amorphous InGaZnO4, O atom (neighbours Zn at 1.92 Å (which has 4 O), In at 2.00 Å (4 O), In at 2.07 Å (6 O)), defect-free, melt-quenched sample 8, broadened by 1 eV, energy scale aligned to the experimental peak of ZnO by LAK with a full core hole on r2SCAN geometries (remark: such values missed their lab check; a learned potential made the glass) → rising-edge energy at 0.25 Mb in the O K-edge absorption spectrum 531.31 eV, O K-edge XAS centroid (528–548 eV) 538.52 eV, X-ray absorption peak energy Ep (O K edge, 1st of 4 peaks) 533.4 eV, O K-edge XAS peak position (peak 2 of 4) 537.4 eV, O K-edge XANES peak position (peak 3 of 4) 540.2 eV, O K-edge NEXAFS peak position (4th of 4) 544.9 eV
quartz (SiO2) in P3221, trigonal, V_{Si}–F_{O} center, charge 0, spin 1/2, about C1 symmetry, nucleus: Si with 4 O at 1.61 to 1.65 Å, 1.65 Å from the atom with the most spin by r2SCAN on HSE06 geometries (remark: the isotropic part lacks core polarization) → Fermi-contact hyperfine coupling a for silicon-29 45.6 MHz, axial component b of the ²⁹Si hyperfine tensor (A∥ = a + 2b) -1.09 MHz
monoclinic HfO2, N_{i} defect, charge +2, spin 1/2, about C1 symmetry, nucleus: Hf with 7 O at 2.03 to 2.43 Å, 3.28 Å from the atom with the most spin by PBEsol on HSE06 geometries → Voronoi spin population of the atom 0.010 electrons